| formula | system | functional | remark | isotropic ²⁹Si hyperfine coupling a [MHz] | axial ²⁹Si hyperfine coupling b (A∥ = a + 2b) [MHz] |
|---|---|---|---|---|---|
| c-Si | interstitial C atom complexed with an interstitial C atom, charge -1, spin 1/2, about Cs symmetry, nucleus: Si with 4 Si at 2.31 to 2.36 Å, 3.35 Å from the atom with the most spin, mean of 2 alike | r²SCAN on HSE06 geometries | the isotropic part lacks core polarization | -54.9 | -4.18 |